DFT results

HfO2:(V,N) in the polar Pca2₁ phase, 6.25% cation-site V and 3.12% anion-site N (unstressed, one Hf30V2O62N2 SQS, uniform polarization inversion, SA-type oxygen displacement across the cation planes, Pbcm structure on the path) was studied in LDA (remark: not checked against measurements), where its switching barrier equals 141.1 meV per formula unit, its energy of the reversed state relative to the start, with the dopants left in place equals 0.2 meV per formula unit and its spontaneous polarization (half the charge switched along c) equals 67.9 μC/cm².